Calculated properties

Q: What does HSE06 on r²SCAN geometries give for an O atom (bonded to 3 In and 1 Ga; 3.26 Å from the defect) at an O vacancy (charge 0; the missing O was bonded to 3 In and 1 Ga; nearest metals In at 1.9 Å, In at 2.0 Å, In at 2.5 Å, Ga at 2.5 Å and Ga at 2.9 Å) in amorphous InGaZnO4 (remark: such values missed their lab check; a learned potential made the glass)?
A: The ¹⁷O quadrupolar coupling constant C_Q is 2.18 MHz.

Task: estimate the r²SCAN with HSE06 band edges + a polaron self-interaction correction result for substitutional B on the Hf site in monoclinic hafnia (remark: this method missed its lab check on levels).
Answer: ZPL position for electron capture by a center of charge 0 4.54 eV, structural relaxation energy after a defect of charge 0 captures an electron 1.27 eV, average phonon energy for electron capture in charge state 0 59 meV, Huang–Rhys factor S (lower bound, electron capture, q = 0) 21.5, classical electron capture barrier ΔE_b (initial charge 0) 2.12 eV and 300 K emission peak width (FWHM) for capture of a CBM electron by the 0 charge state 0.71 eV

Task: estimate the rev-vdW-DF2//r²SCAN+rVV10 result for the reaction O-H* + B(OEt)3 → O-B(OEt)2* + EtOH (first ligand exchange) on hydroxylated (101) surface of α-cristobalite SiO2, 4.9 OH nm⁻², all single silanols (1.63 nm² slab cell) (remark: r2SCAN+rVV10 missed its lab check on barriers; a higher saddle may lie on the way).
Answer: activation barrier relative to the adsorbed state 0.95 eV, energy of the transition state above the separated reactants -0.01 eV, E_b,rev referenced to the adsorbed products 0.83 eV and energetic span δE, max(E_j − E_i) with state j after state i, desorption included 0.95 eV